Calculated properties

formula	system	theory	remark	grafting energy per molecule from the vapour onto the ungrafted surface (favourable when negative) [eV]
clean Cu(100)	ordered monolayer of the thiol C8H18S (R-SH → RS* + ½ H2, R = octyl), 4.51 molecules per nm², 2 per cell	r2SCAN+rVV10 on rev-vdW-DF2 geometries	not checked against measurements; without the metal adatoms that real thiolates bind	-2.30